Calculated properties

Calculations on an O atom (bonded to 1 In and 2 Ga; 3.59 Å from the defect) at an O vacancy with one H 2.8 Å away (charge -1; as H on metal; the missing O was bonded to 3 Ga; the metals nearest to the vacant site are Ga at 1.5 Å, Ga at 1.7 Å, Ga at 2.2 Å, Ga at 3.2 Å and Ga at 3.3 Å) in a-In-Ga-O (cation ratio In:Ga = 1:5) with LAK on r2SCAN geometries (remark: such values missed their lab check; a learned potential made the glass; metals trap two of the electrons, and in HSE06 such forms are almost never as stable as charge +1) yield a ¹⁷O quadrupolar coupling constant C_Q of 4.11 MHz.